DFT-LDA run on ScTeSe4 in C2/m (remark: doubtful: it includes the strain energy of another functional's geometry) finished: formation enthalpy = -0.62 eV/atom